Simulation summary

compound & space group & system & method & remark & result & experiment \\
\hline
TaRh & Pmma & - & SevenNet-0 (machine-learned potential) & - & lowest optical phonon at the zone centre (negative if imaginary) 28.93 cm⁻¹ & - \\
La2IrPd & P4/mmm & - & DFT-PBEsol & - & elastic Debye temperature 162.5 K & - \\
Sc$_4$GaC$_2$Bi & P-6m2 & - & DFT-PBEsol & without LO-TO splitting & highest zone-center phonon frequency 539 cm⁻¹ & - \\
MnPt$_2$Se$_6$ & C2/m & 2D sheet, 2-layer stack & rVV10 & - & ionization potential 5.34 eV & - \\
PtAuAg$_2$ & C2/m & (010) slab, thickness t = 5.6 Å & DFT-HSE06 & - & calculated band gap 0.00 eV & - \\
CsLiCd$_3$O$_4$ & Cm & (010) slab, thickness t = 3.7 Å & TM & doubtful: it includes the strain energy of another functional's geometry & surface energy 0.62 J/m² & - \\
ordered CaSn$_{0.5}$Si$_{0.5}$O$_3$ & C2/m & - & MACE-MPA-0 (machine-learned potential) & - & bulk modulus 151 GPa & - \\
ordered In$_{0.5}$Ga$_{2.5}$NAs$_2$ & Pm & Sb incorporated on the As sublattice (site 3 of 4), substitution level 1/8 & DFT-PBEsol & - & substitution energy 0.74 eV & - \\
SrPdAgAs$_2$ & P4/nmm & (100) slab, thickness t = 4.4 Å & r²SCAN+D3(BJ)-ATM & - & work function 3.83 eV & - \\
Nb$_3$V & Fm-3m & (110) slab, thickness t = 4.5 Å & optB88-vdW & doubtful: it includes the strain energy of another functional's geometry & surface energy 2.31 J/m² & - \\
LiPoO$_2$Br & P2$_1$/m & (001) slab, thickness t = 14.3 Å & DFT-PBEsol & - & surface energy 0.79 J/m² & - \\
MnTe$_2$ & P-3m1 & - & DFT-HSE06 & - & largest spin moment on one atom 4.021 μB & MnTe2 (cubic, Pa-3): ordered moment 5 μB (for Mn, 4.2 K) \\
Fe$_4$Co$_3$Pd & I4$_1$/amd & (110) slab, thickness t = 10.2 Å & TM & - & net magnetic moment 2.14 μB per atom & - \\
Mg$_2$Cd$_3$ZnSe$_6$ & Cm & neutral Mg vacancy (site 2 of 2), calculated in a cell of 36 atoms & r²SCAN0 & - & calculated widest gap near the Fermi level 2.051 eV; largest spin moment on one atom 0.348 μB & - \\
ZrFe & Pm-3m & neutral H at an interstitial site, calculated in a cell of 32 atoms & DFT-PBEsol & - & density of states within about 0.4 eV of the Fermi level 0.654 states/eV per atom; spin polarisation near the Fermi level 1.01 %; largest spin moment on one atom 0.500 μB & - \\
ScAgGa & P-62m & (10-10) slab, thickness t = 19.2 Å & DFT-HSE06 & doubtful: it includes the strain energy of another functional's geometry & surface energy 1.40 J/m² & - \\